First-principles data

gaseous Ge(OH)3, name: trihydroxogermanium
functional: ωB97M-V//ωB97X-D3(BJ)
contribution of oxygen 2p atomic orbitals to the molecular orbital holding the excess electron in the relaxed anion: 35 %
contribution of germanium 4s atomic orbitals to the molecular orbital holding the excess electron in the relaxed anion: 29 %
contribution of germanium 4p atomic orbitals to the molecular orbital holding the excess electron in the relaxed anion: 27 %
contribution of hydrogen 1s atomic orbitals to the molecular orbital holding the excess electron in the relaxed anion: 5 %
root-mean-square (RMS) radius of the orbital occupied by the extra electron in the geometry-optimized anion: 1.8 Å

free-standing (101) slab of polar orthorhombic (Pca21) Hf0.5Zr0.5O2 with 8 cation layers, 4 H2O adsorbed for every 37 Å² of each face, alternately stacked Hf and Zr planes, polar direction parallel to c
functional: one-shot HSE06 on r²SCAN+rVV10 orbitals and geometries
remark: not checked against measurements; it may have no barrier to the lower form; some molecules are loosely bound and turn easily; sensitive to the arrangement of H; only metastable; the k-mesh can miss a band edge
bulk-referenced electron affinity (positive polarization face): -0.56 eV
Eea relative to the bulk conduction-band edge (negatively polarised face): 1.68 eV

amorphous InGaZnO_x (In/Ga/Zn molar ratio 1/3/2), 24 Zn atoms, sample 2, generated by quenching, no defect introduced
functional: r²SCAN with semicore states
remark: such values missed their lab check; a learned potential made the glass
all-site mean magnitude of C_Q (eQV_zz/h) for ⁶⁷Zn: 22.9 MHz
average absolute nuclear quadrupole coupling constant (C_Q) of ⁶⁷Zn for the 19 sites with 4-fold oxygen coordination: 23.5 MHz
average absolute nuclear quadrupole coupling constant (C_Q) of ⁶⁷Zn for the 4 sites with 5-fold oxygen coordination: 23.2 MHz

a-InGaZnO4 obtained at a quenching rate of 3 K ps⁻¹, Zn atom (bonded to 4 O at 1.90 to 2.08 Å), sample 7, generated by quenching, no defect introduced
functional: r²SCAN
remark: such values missed their lab check; a learned potential made the glass
nuclear quadrupole coupling constant C_Q of ⁶⁷Zn: -23.7 MHz
electric field gradient asymmetry parameter: 0.65